Calculated properties

Calculations on Ca3AsP in R3c, no. 161 with HSE yield a calculated energy gap of 2.0 eV.

With a learned potential, on a structure that the potential relaxed and DFT didn't, we obtain for the copper gold sulfide CuAuS4 in P21/m, no. 11 a volume after relaxation with a machine-learning interatomic potential instead of DFT of 18.99 Å³/atom, a MLFF formation energy E_form of the MLFF-optimised structure without DFT re-optimisation of -0.012 eV per atom and a MLIP energy above competing phases (MLIP-relaxed structure, no DFT relaxation) of 73 meV/atom.

Calculations on LiZnIn3Bi4 in P-43m with r²SCAN+rVV10 yield a magnetic moment per atom of 0.0 μ_B/atom.

Calculations on CaCoCrVSe6 in C2, no. 5 with r²SCAN (remark: the magnetic order is undecided) yield a magnetic moment per atom of 0.4 μ_B/atom.